| crystal | symmetry | system | functional | remark | result | experiment |
|---|---|---|---|---|---|---|
| GaInAlN$_{3}$ | Imm2, #44 | - | PBEsol | - | theoretical band gap 1.25 eV | - |
| SrHgPBr | Pmm2, #25 | +2% uniaxial strain along [001] | PBE | - | lattice constant a 4.528 Å; lattice constant b 6.104 Å; unit cell dimension c 4.698 Å; crystal density 5.104 g/cc; average distance from each atom to its closest neighbor 2.806 Å; minimum first-shell distance around Sr 3.075 Å | - |
| Mg2TiSiO6 | Cm | - | PBE | - | crystal density 3.628 g/cc; average distance from each atom to its closest neighbor 1.846 Å; lattice constant a 11.16 Å; lattice constant b 2.899 Å; unit cell dimension c 6.471 Å; conventional unit cell angle β 105.4 degrees | - |
| MgSnN2 | P3m1 | -3% biaxial strain in the (0001) plane | MACE-MPA-0+D3(BJ) (machine-learned potential) | - | lowest Γ-point phonon frequency excluding acoustic modes (imaginary reported as negative) 113.5 cm^-1 | - |
| CsTlF$_{3}$ | Fm$\bar{3}$m, #225 | - | LDA | - | m$_{e}$* 0.51 m_0 | - |
| TiW4 | C2/m | - | PET-OMat-S (machine-learned potential) | - | mean atomic volume 16.1 A^3/atom | - |
| In$_{2}$TeS | Fmmm, #69 | +3.6% shear strain between [100] and [010] | LDA | - | theoretical band gap 0.00 eV | - |
| Cu$_{6}$SeS$_{5}$ | P3m1, #156 | - | MS2 | - | density of states N(E) averaged over approximately E$_{F}$ ± 0.4 eV 0.315 states/eV per atom | - |
| 3C-SiC | F$\bar{4}$3m, #216 | -1.5% biaxial strain in the (110) plane | PBEsol | - | crystal density 3.297 g/cc; average distance from each atom to its closest neighbor 1.865 Å; minimum first-shell distance around C 1.865 Å; largest C–ligand distance in the first coordination shell 1.879 Å; perpendicular strain ε$_{⊥}$ along the (110) normal 0.506 % | unstrained SiC (3C, F-43m): density = 3.2 g/cm³ (300 K) |
| SrBiO$_{2}$Cl | Cmcm, #63 | - | LDA | without LO-TO splitting | highest-frequency Γ mode without LO–TO splitting 573 cm^-1 | - |
| Zn$_{3}$SeTe$_{2}$ | P3m1, #156 | - | PET-OMat-S (machine-learned potential) | - | VRH shear modulus G 21.98 GPa; isotropic Young's modulus in the Voigt–Reuss–Hill (VRH) scheme 56.66 GPa; second-order elastic constant C$_{11}$ 78.98 GPa; second-order elastic constant C$_{12}$ 30.07 GPa; second-order elastic constant C$_{13}$ 24.11 GPa; second-order elastic constant C$_{33}$ 87.99 GPa | - |
| pyrite-type NiS2 | Pa-3 | - | AM05 | - | density of states N(E) averaged over approximately E$_{F}$ ± 0.4 eV 0.743 states/eV per atom | - |